Simulation summary

crystal  symmetry  case  method  remark  result  experimental value
Ba2NbO(PO4)2F  P21  -  r²SCAN  signs depend on the cell's orientation  piezoelectric modulus e34 0.04 C/m²; piezoelectric modulus e36 0.02 C/m²  -
Rb6AuI3Br2  C2/m  -  r²SCAN+rVV10  -  max. phonon frequency 114 cm⁻¹; highest zone-centre LO frequency 114 cm⁻¹; average phonon frequency 64 cm⁻¹; Debye temperature θD from the average phonon frequency 124 K; largest gap in the phonon spectrum 0 cm⁻¹; zero-point energy correction 12.0 meV per atom  -
WSb2O6  P-1  mobile electrons  r²SCAN+SOC  -  peak τ-scaled power factor σS²/τ at 300 K 6.5 ×10¹⁰ W/(m K² s); peak τ-scaled power factor σS²/τ at 600 K 12 ×10¹⁰ W/(m K² s); peak τ-scaled power factor σS²/τ at 900 K 17 ×10¹⁰ W/(m K² s)  -
low-temperature monoclinic BaBiO3  P21/c  -  r²SCAN  -  high-frequency dielectric constant ε∞ 8.38; phonon contribution to the static permittivity 26.0; index of refraction 2.89; birefringence δ 0.105; reflectivity below the band gap 0.237; electronic polarizability αe 14.1 Å³ per formula unit  BaBiO3 (C2/m): electronic permittivity 5.7